Simulation summary

Sc4CAs2 (space group I4/mmm)
functional: DFT (PBEsol)
elastic stiffness constant C$_{33}$: 223.0 GPa
elastic stiffness constant C$_{44}$: 33.52 GPa
Hill-averaged Poisson ratio: 0.268
longitudinal sound speed in the polycrystalline material: 6.164 km s⁻¹
isotropic aggregate V$_S$: 3.468 km s⁻¹
θ$_D$ from elastic constants: 437.1 K

sodium copper selenide (NaCuSe) (space group Cmme)
functional: DFT (PBEsol)
electron effective mass: 0.39 mₑ

niobium gallium oxide (NbGaO$_2$) (space group R$\bar{3}$m)
functional: MACE-MPA-0 (machine-learned potential)
frequency of the lowest Γ-point optical mode (negative values denote imaginary frequencies): 62.49 1/cm

chromium tin oxide (CrSn$_2$O$_6$) (space group P4$_2$/mnm), -2.4% strain along [110], no Poisson relaxation
functional: DFT (PBEsol)
total magnetic moment per atom: 0.22 μB per atom

Pt-In-Pb compound PtInPb (space group P4/nmm)
functional: vdW-DF-cx
calculated bandgap energy: 0.00 eV

BaSrTi$_2$Sn$_4$O$_{12}$ (space group I4mm), +2% (001) biaxial strain, out-of-plane dimension fixed
functional: GW (G0W0 from HSE06)
calculated bandgap energy: 3.16 eV

B7As3Sb4 (space group R3), -3.6% biaxial strain in the (0001) plane
functional: HSE06 hybrid DFT
lattice parameter a: 9.073 Å
c-axis length: 8.803 Å
mass density: 6.250 g/cm^3
mean nearest-neighbour distance: 2.082 Å
minimum distance from Sb to its nearest neighbors: 2.170 Å
longest Sb bond length in the first coordination shell: 2.250 Å

KNaZnCdSbAs (space group P3m1)
functional: PET-OMAD-S (machine-learned potential)
elastic stiffness constant C$_{44}$: 13.76 GPa
Hill-averaged Poisson ratio: 0.216
longitudinal sound speed in the polycrystalline material: 3.558 km s⁻¹
isotropic aggregate V$_S$: 2.141 km s⁻¹
θ$_D$ from elastic constants: 234.8 K

C$_2$H$_3$N (space group P2$_1$/c)
functional: rVV10
electron effective mass: 2.15 mₑ

Mg-Mn-Pd compound Mg$_4$MnPd$_5$ (space group P4/mmm)
functional: PBEsol+SOC
remark: not the ground state
total magnetic moment per atom: 0.44 μB per atom

Bi$_2$O$_2$ClBr, 2D sheet, biaxial strain ε$_∥$ = +2%
functional: DFT (PBEsol)
E$_{strained}$ − E$_{unstrained}$: 7.544 meV/atom
mean in-plane 2D stress (positive = tensile): 2.382 N/m

Hf$_3$PtSe$_7$Te (space group P3m1)
functional: rev-vdW-DF2
calculated bandgap energy: 0.00 eV

Al$_5$As$_4$Sb (space group Imm2)
functional: PET-MAD-S 1.6 (machine-learned potential)
bulk modulus K: 63 GPa

Chevrel-phase NpMo$_6$Se$_8$, (0001) biaxial strain, ε = +1.5%
functional: MACE-MPA-0 (machine-learned potential)
E$_{strained}$ − E$_{unstrained}$: 2.964 meV/atom
average in-plane stress (σ$_{xx}$ + σ$_{yy}$)/2 (tensile > 0): 1.473 GPa

CS$_2$ (space group Cmce), P = 2 GPa
functional: HSE06+D3
calculated lowest direct bandgap: 3.598 eV

Ta-Nb-Co-Al compound TaNb$_2$Co$_2$Al$_7$ (space group Cm)
functional: DFT (PBEsol)
volume per atom: 14.8 A^3/atom

CaNi3Si2 (space group P6/mmm)
functional: r2SCAN meta-GGA
lattice parameter a: 5.177 Å
c-axis length: 3.571 Å
mass density: 5.455 g/cm^3
mean nearest-neighbour distance: 2.439 Å
minimum distance from Ni to its nearest neighbors: 2.329 Å
longest Ni bond length in the first coordination shell: 2.589 Å

Ti5W4Al (space group P4/mmm)
functional: DFT (PBEsol)
density of states within about 0.2 eV of the Fermi energy: 1.215 states/eV per atom
G$_H$: 51.20 GPa
polycrystalline Young's modulus (Hill): 140.2 GPa
elastic stiffness constant C$_{11}$: 242.5 GPa
elastic stiffness constant C$_{12}$: 155.5 GPa
elastic stiffness constant C$_{13}$: 142.8 GPa

indium telluride (InTe$_2$) (space group Cmcm)
functional: r2SCAN+D3(BJ)
remark: doubtful: it relaxed to a cell whose proportions differ from the given one's by over 8%
calculated bandgap energy: 0.00 eV

silver sodium vanadium selenide (AgNa$_2$VSe$_4$) (space group I$\bar{4}$2m)
functional: HSE06 hybrid DFT
volume per atom: 25.3 A^3/atom

lead tin selenide (PbSn$_2$Se$_3$) (space group Immm)
functional: r2SCAN meta-GGA
lattice parameter a: 4.289 Å
b-axis lattice constant: 6.072 Å
c-axis length: 12.88 Å
mass density: 6.745 g/cm^3
mean nearest-neighbour distance: 3.008 Å
minimum distance from Se to its nearest neighbors: 2.996 Å

YScAu2Ge2 (space group P3m1)
functional: r2SCAN+rVV10
remark: doubtful: the average over energy may be far from the value at the Fermi level itself, and can even change the other way
density of states within about 0.2 eV of the Fermi energy: 0.334 states/eV per atom

MgZn4O5 (space group Immm)
functional: MACE-MPA-0+D3(BJ) (machine-learned potential)
volume per atom: 9.8 A^3/atom

Sr3NiAs2O9 (space group P-3m1), on the lattice of Sr3NiSb2O9
functional: DFT (PBEsol)
total magnetic moment per atom: 0.14 μB per atom